DFT results

We ran HISS on gallium vacancy in the vicinity of the interface between a pseudomorphic Al₀.₅Ga₀.₅N layer and GaN(0001) (6.0-Å depth in Al₀.₅Ga₀.₅N relative to interface 2, where Al₀.₅Ga₀.₅N meets the (0001̄) N-face of GaN, 4 bonds to N) (remark: one site in one model; a nearby site is lower; a lower state of another sort isn't counted; the same calculation in HSE06 missed its lab check) and found that its transition level above valence band of GaN (-2/-3) is 2.43 eV.

We ran DFT-HSE06 on O-site F in amorphous In-Zn mixed oxide ([In]:[Zn] = 1:5) (O site whose first shell was Zn at 1.94, 1.94, 1.96 and 1.96 Å, electron chemical potential at the CBM, atomic chemical potentials set by ½F₂ and ½O₂) (remark: a learned potential made the glass; not checked against measurements; one site in one model; includes a lasting rearrangement of the glass) and found that its formation energy (charge +1) is -0.80 eV and its formation energy (charge -1) is 0.61 eV.

We ran r2SCAN+rVV10 on adsorbed TiBr₄ on the clean (001) surface of C54-TiSi₂ (molecular adsorbate, areal density 0.64 nm⁻²) (remark: partly dissociated, with a bond stretched by over 18%; the thin slab distorts; the surface is metastable, as it has a lower form) and found that its net Bader charge on the adsorbate is -1.14 e and its work function change on adsorption is 0.48 eV.

When a Pt_Si center in zinc blende Si₀.₅Ge₀.₅ (chemically ordered alloy, total spin moment of 2 μ_B in the 0 charge state and 1 μ_B in the -1 charge state) is calculated with HISS (remark: the same atoms are lower as another defect; the spin is unsure; a lower electronic state was found; such values missed their lab check), the vertical emission energy if radiative (electron capture at charge 0) is 0.36 eV, the vertical photoionization energy (electron release from charge -1) is 0.73 eV, the vertical emission energy if radiative (hole capture at charge -1) is 0.62 eV and the vertical photoionization energy (hole release from charge 0) is 0.99 eV.

We ran optB88-vdW//rev-vdW-DF2 on the reaction RhF3* → RhF2* + F* on Si-terminated MnP-type RhSi(011) (axes b < a < c) (remark: the same calculation in rev-vdW-DF2 missed its lab check; a reactant or product has no intact minimum; further bonds break past the saddle) and found that its activation barrier from the adsorbed reactant is 0.04 eV.

We ran DD-PBE0 on HSE06 geometries on a nearest-neighbor Cᵢ–P_Si pair in 4H-carborundum (4H polytype, charge +1, spin 1, on the hexagonal site of Si, about Cs symmetry, nucleus: C with 1 P at 1.82 Å and 3 Si at 1.92 to 1.94 Å, 3.3 Å from the atom with the most spin, mean of 2 alike) and found that its isotropic ¹³C hyperfine coupling a is 15.9 MHz, its axial ¹³C hyperfine coupling b (A∥ = a + 2b) is 1.76 MHz and its net spin on the atom (in its Voronoi cell) is 0.032 electrons.

When Ruddlesden-Popper Sr4Ti3O10 with 2 Al for Ti and 1 O vacancy in 2 formula units (lowest arrangement found, stress-free, space group Amm2, the ideal Ruddlesden-Popper cell's axes a ≤ b) is calculated with PBEsol on r2SCAN+rVV10 geometries (remark: not checked against measurements), the mean Born effective charge of Al along a is 3.95 e, the mean Born effective charge of Al along b is 3.95 e, the mean Born effective charge of Al along c is 2.27 e, the mean Born effective charge of O along a is -2.75 e, the mean Born effective charge of O along b is -2.75 e and the mean Born effective charge of O along c is -2.62 e.

When Pca2₁ ZrO₂ with 6.25% Ge on the cation sites ((001) thin film, -1% epitaxial strain, one Zr₃₀Ge₂O₆₄ SQS supercell, lowest unconstrained path found for ferroelectric switching of 32 f.u.) is calculated with DFT-PBEsol (remark: not checked against measurements; the path passes a structure below both polar states), the switching barrier is 9.1 meV per formula unit.

We ran r2SCAN+rVV10 on the band of the As-H stretch of AsH bonded to three Ga (6 modes per cell) on GaAs(110), with one OH on each top Ga and one H on each top As (1.4 nm² cell) (remark: not checked against measurements) and found that its infrared intensity (per cell, field normal to the surface) is 15 km/mol.

When Ta(NH₃)Br₄(ads) → Ta(NH₃)Br₃(ads) + Br(ads) on ε-TaN(101̄1) (N termination) is calculated with harmonic transition-state theory on RPBE//rev-vdW-DF2, the log10 of the forward rate constant in s⁻¹ (200 °C) is 12.3, the log10 of the forward rate constant in s⁻¹ (300 °C) is 12.3, the log10 of the forward rate constant in s⁻¹ (400 °C) is 12.3 and the log10 of the backward rate constant in s⁻¹ (300 °C, per site at unit coverages) is 1.7.

When the H₃PO₄ pathway for Si–O cleavage of the SiO_xN_y model cluster Si(NHSiH₃)₂(OH)-OSiH₃ in water (associative attack at 1 molar etchant, with 3 more water molecules included explicitly) is calculated with ωB97M-V/C-PCM//B3LYP-D4 (remark: this method missed its lab check), the Gibbs energy of the reactant complex relative to the separated reactants (25 °C) is 16.8 kJ/mol, the Gibbs energy of the first transition state relative to the separated reactants (Si-O forms, 25 °C) is 46.8 kJ/mol, the Gibbs energy of the first intermediate relative to the separated reactants (adduct, 25 °C) is 10.5 kJ/mol, the Gibbs energy of the second transition state relative to the separated reactants (H transfer, 25 °C) is 28.2 kJ/mol, the Gibbs energy of the second intermediate relative to the separated reactants (adduct, 25 °C) is 5.3 kJ/mol and the Gibbs energy of the third transition state relative to the separated reactants (Si-O forms, 25 °C) is 45.2 kJ/mol.

We ran r2SCAN + transition-state theory with r2SCAN vibrations on a single Al vacancy on Al₃V(101) (D0_22 phase, Al termination) (most stable termination, unreconstructed) (remark: this method missed its lab check on pure metals' adatoms; a lower form of the defect may exist; uses lower magnetic states in which it wasn't relaxed; this ideal face wouldn't be stable in equilibrium) and found that its log10 of the defect's own diffusion coefficient in cm²/s at 300 °C (along [010]) is -8.0, its log10 of the surface mass-transport diffusivity δD in cm³/s at 100 °C (along [010], stoichiometric crystal) is -23.3, its log10 of the surface mass-transport diffusivity δD in cm³/s at 300 °C (along [010], stoichiometric crystal) is -18.9 and its log10 of the surface mass-transport diffusivity δD in cm³/s at 400 °C (along [010], stoichiometric crystal) is -17.7.